Calculated properties

[LDA] TaC (P63/mmc), started as wurtzite: D(E) averaged from about 0.2 eV below to about 0.2 eV above E_F = 0.408 states/eV per atom, mean carrier speed at the Fermi energy = 6.447 10⁵ m/s, total energy with respect to the NaCl-type structure = 232.0 meV/atom
[PET-OMAD-S (machine-learned potential)] Mg6ZnAl (P4/mmm): single-crystal elastic constant C44 = 25.47 GPa, Voigt-Reuss-Hill Poisson ratio ν_VRH = 0.278, longitudinal sound velocity v_l (polycrystalline) = 5.241 km/s, transverse elastic wave velocity in the polycrystal = 2.908 km/s, Debye temperature from elastic wave velocities = 354.5 K
[r2SCAN] Au3AgIn3Sb2 (No. 119), -2% biaxial strain in the (110) plane (remark: doubtful): total energy per atom referenced to zero strain = 3.621 meV/atom
[r²SCAN+D3(BJ)] SiH3Cl (No. 36), at 1 GPa (remark: doubtful): average electron effective mass = 0.97 m_0